Q: What does HSEsol give for Cs2PbF6 (P-31m)?
A: The ΔHf is -2.5 eV/atom.

Task: estimate the r2SCAN+D4 result for ClO2F (P212121).
Answer: mean atomic volume 15 Å³ per atom

Q: What does PBE give for Li2KAs (Pmmn, No. 59)?
A: The ΔHf is -0.6 eV/atom.

Task: estimate the r2SCAN result for ULi4K2O6 (P-3m1, No. 164).
Answer: total magnetic moment per atom 0.0 μB per atom